DFT results

Eu2SiS4 (europium thiosilicate) (P21) was studied in r²SCAN, where its CBM effective mass equals 0.71 m_e.
Within r²SCAN, Ba2Sr2CaTi5O15 (Pm) is found to have a CBM effective mass of 0.75 m_e.
Within r²SCAN, Li2ZrSn3S6 (C2/m) is found to have a CBM effective mass of 0.81 m_e.
Within r2SCAN+rVV10, InSb3S6 (P21/m) is found to have a CBM effective mass of 0.67 m_e.
Li2(N2H4)(BH4)2 (P212121) was studied in r2SCAN+rVV10, where its CBM effective mass equals 2.00 m_e.
Si2H6Se (P43212) was studied in r2SCAN+rVV10, where its CBM effective mass equals 1.10 m_e.
Within r2SCAN+rVV10, Rb2KBiBr6 (P21/c) is found to have a CBM effective mass of 1.70 m_e.
TlMnPuS3 (P21/m) was studied in r2SCAN+rVV10, where its CBM effective mass equals 14.00 m_e.
Within r²SCAN, Ca5Sn2P6 (Pbam) is found to have a CBM effective mass of 0.28 m_e.
Within r²SCAN, CsBa2Nb3O10 (P4/mmm) is found to have a CBM effective mass of 0.46 m_e.
Within r2SCAN+rVV10, SnS2 (tin(IV) sulfide) (Ibam) is found to have a CBM effective mass of 0.36 m_e.
Within r²SCAN, Ra3Cu2H8 (R-3m) is found to have a CBM effective mass of 0.56 m_e.
LaMoN3 (Pm) was studied in r²SCAN, where its CBM effective mass equals 0.46 m_e.
Within r²SCAN, Y6TeO12 (R-3) is found to have a CBM effective mass of 0.94 m_e.
Bi3InTe6 (R3m) was studied in r2SCAN+rVV10, where its CBM effective mass equals 0.21 m_e.
Within r2SCAN+U, LiCeO2 (P21/c) is found to have a CBM effective mass of 3.10 m_e.
C9H5N (P-1) was studied in r2SCAN+rVV10, where its CBM effective mass equals 2.70 m_e.
KNa2GaI4 (P2/m) was studied in r2SCAN+rVV10, where its CBM effective mass equals 0.52 m_e.
Within r²SCAN, sapphire (aluminum oxide) is found to have a CBM effective mass of 0.40 m_e.
KIn2Sn2Br7 (Imm2) was studied in r2SCAN+rVV10, where its CBM effective mass equals 0.70 m_e.
Ga2SiF6 (Pnnm) was studied in r²SCAN, where its CBM effective mass equals 0.94 m_e.
Within r²SCAN, YAgSe2 (P-421m) is found to have a CBM effective mass of 0.43 m_e.
Within r2SCAN+rVV10, C4H4CdN10 (Pbcn) is found to have a CBM effective mass of 4.40 m_e.
NaBaPO4 (P3m1) was studied in r²SCAN, where its CBM effective mass equals 0.51 m_e.
Within r2SCAN+U, TlV2(P2O7)2 (P-1) is found to have a CBM effective mass of 4.50 m_e.
CsBaZnF6 (Imma) was studied in r²SCAN, where its CBM effective mass equals 20.00 m_e.
Within r2SCAN+rVV10, Rb2Cu2PuSe4 (C2/m) is found to have a CBM effective mass of 5.40 m_e.
Within r2SCAN+U, RaNiF4 (Cmc21) is found to have a CBM effective mass of 11.00 m_e.
Within r2SCAN+rVV10, K2HfTeSe2 (Cmcm) is found to have a CBM effective mass of 0.57 m_e.
Within r2SCAN+rVV10, C12H12NaO12Sm (C2221) is found to have a CBM effective mass of 3.40 m_e.
BiCu2O2(PO4) (Pnma) was studied in r²SCAN, where its CBM effective mass equals 9.60 m_e.
Within r²SCAN, Pb2B5O9I (Pnn2) is found to have a CBM effective mass of 1.90 m_e.